DFT results

PBEsol gives Cu2PdZn4 (space group I4/mmm) (on the lattice of Ir2PdZn4) an electronic DOS in a window of about ±0.2 eV centered on the Fermi energy of 0.373 states/eV per atom.